First-principles data

compound & case & theory & remark & polarization switching barrier [meV per formula unit] \\
\hline
polar orthorhombic (Pca21) ZrO2 with Ca on 6.25% of the cation sites and compensating vacancies on 3.12% of the O sites & (001) film at +2% biaxial strain, one quasi-random Zr30Ca2O62 cell, lowest unconstrained path found for polarization reversal in 32 formula units & HSE06 on r2SCAN+rVV10 geometries & not checked against measurements; the polar phase is strongly distorted; its saddle is one of uniform reversal & 16.2 \\